Calculated properties

Q: What does DFT-r2SCAN give for an O atom (bonded to 2 Ga and 1 Zn; 3.57 Å from the defect) at interstitial H (charge +1; as a hydroxyl; nearest metals Zn at 2.4 Å, Zn at 2.4 Å, In at 2.7 Å, In at 2.7 Å and In at 2.7 Å) in a-InGaZnO4 (low density, 5.24 g/cc) (remark: not checked against measurements; a learned potential made the glass; without the cell's charged background, about 0.2 eV higher per unit of positive charge; with the core hole its sign may differ)?
A: The initial-state ΔBE(O 1s) vs. the O mean in the defect-free film is 0.18 eV and the initial-state oxygen 1s core-electron binding energy minus that of the same atom without the defect is 0.14 eV.

Q: What does DFT-r2SCAN give for an O atom (bonded to 1 In, 1 Ga and 2 Zn; 2.81 Å from the defect) at interstitial H (charge -1; as H on metal; nearest metals Zn at 1.6 Å, Zn at 1.7 Å, In at 2.7 Å, In at 3.4 Å and Ga at 3.6 Å) in amorphous In-Ga-Zn oxide (In:Ga:Zn = 5:1:6) (remark: not checked against measurements; a learned potential made the glass; usually not the lowest form at this charge; includes a lasting rearrangement of the glass; without the cell's charged background, about 0.2 eV higher per unit of positive charge; with the core hole its sign may differ)?
A: The initial-state ΔBE(O 1s) vs. the O mean in the defect-free film is -0.02 eV and the initial-state oxygen 1s core-electron binding energy minus that of the same atom without the defect is -0.21 eV.

Q: What does DFT-r2SCAN give for an O atom (bonded to 2 In and 1 Zn; 2.65 Å from the defect) at interstitial H (charge -1; as H on metal; nearest metals Zn at 1.7 Å, Zn at 1.7 Å, In at 2.5 Å, Ga at 3.0 Å and Zn at 3.2 Å) in amorphous In-Ga-Zn-O (In:Ga:Zn = 2:1:1) (remark: not checked against measurements; a learned potential made the glass; usually not the lowest form at this charge; without the cell's charged background, about 0.2 eV higher per unit of positive charge; with the core hole its sign may differ)?
A: The initial-state ΔBE(O 1s) vs. the O mean in the defect-free film is -0.34 eV and the initial-state oxygen 1s core-electron binding energy minus that of the same atom without the defect is -0.19 eV.

Q: What does DFT-r2SCAN give for an O atom (neighbours Ga at 1.87 Å (which has 4 O), Zn at 1.91 Å (3 O), Zn at 2.07 Å (4 O), Zn at 2.10 Å (4 O); 2.84 Å from the defect) at an O vacancy (charge +2; the missing O was bonded to 4 Zn; nearest metals Zn at 1.9 Å, Zn at 2.4 Å, Zn at 2.7 Å, Zn at 2.8 Å and Ga at 3.1 Å) in amorphous Ga-Zn oxide (Ga:Zn = 1:5) (remark: not checked against measurements; a learned potential made the glass; includes a lasting rearrangement of the glass; without the cell's charged background, about 0.2 eV higher per unit of positive charge; with the core hole its sign may differ)?
A: The initial-state ΔBE(O 1s) vs. the O mean in the defect-free film is 0.63 eV and the initial-state oxygen 1s core-electron binding energy minus that of the same atom without the defect is 0.87 eV.

Q: What does DFT-r2SCAN give for an O atom (bonded to 3 Ga; 3.39 Å from the defect) (the lower in shift of 2 such) at interstitial H (charge -1; as a hydroxyl; nearest metals Ga at 2.0 Å, Ga at 2.5 Å, Ga at 2.5 Å, Ga at 3.1 Å and Ga at 3.7 Å) in a-Ga2O3 (remark: not checked against measurements; a learned potential made the glass; metals trap two of the electrons, and in HSE06 such forms are almost never as stable as charge +1; without the cell's charged background, about 0.2 eV higher per unit of positive charge; with the core hole its sign may differ)?
A: The initial-state ΔBE(O 1s) vs. the O mean in the defect-free film is -0.28 eV and the initial-state oxygen 1s core-electron binding energy minus that of the same atom without the defect is -0.07 eV.

Task: estimate the DFT-r2SCAN result for an O atom (bonded to 1 In and 3 Zn; 3.19 Å from the defect) at an O vacancy holding one H (charge +1; as H on metal; the missing O was bonded to 2 In and 2 Zn; nearest metals In at 2.1 Å, Zn at 2.2 Å, In at 2.5 Å, Zn at 2.7 Å and Zn at 2.7 Å) in amorphous In-Zn-O with In:Zn = 1:3 (remark: not checked against measurements; a learned potential made the glass; without the cell's charged background, about 0.2 eV higher per unit of positive charge; with the core hole its sign may differ).
Answer: initial-state ΔBE(O 1s) vs. the O mean in the defect-free film 0.49 eV and initial-state oxygen 1s core-electron binding energy minus that of the same atom without the defect 0.14 eV

Q: What does DFT-r2SCAN give for an O atom (bonded to 3 In; 3.24 Å from the defect) at interstitial H (charge +1; as a hydroxyl; nearest metals In at 2.6 Å, In at 2.7 Å, In at 2.8 Å, Ga at 3.0 Å and In at 3.2 Å) in amorphous In-Ga-Zn-O (In:Ga:Zn = 10:1:1) (remark: not checked against measurements; a learned potential made the glass; without the cell's charged background, about 0.2 eV higher per unit of positive charge; with the core hole its sign may differ)?
A: The initial-state ΔBE(O 1s) vs. the O mean in the defect-free film is 0.11 eV and the initial-state oxygen 1s core-electron binding energy minus that of the same atom without the defect is 0.10 eV.

Q: What does DFT-r2SCAN give for an O atom (bonded to 2 In and 1 Ga; 2.56 Å from the defect) at interstitial H (charge -1; as a hydroxyl; nearest metals Ga at 2.5 Å, In at 2.6 Å, In at 2.8 Å, In at 2.9 Å and In at 3.0 Å) in amorphous In-Ga-O with In:Ga = 1:1 (remark: not checked against measurements; a learned potential made the glass; metals trap two of the electrons, and in HSE06 such forms are almost never as stable as charge +1; includes a lasting rearrangement of the glass; without the cell's charged background, about 0.2 eV higher per unit of positive charge; with the core hole its sign may differ)?
A: The initial-state ΔBE(O 1s) vs. the O mean in the defect-free film is -0.25 eV and the initial-state oxygen 1s core-electron binding energy minus that of the same atom without the defect is 0.04 eV.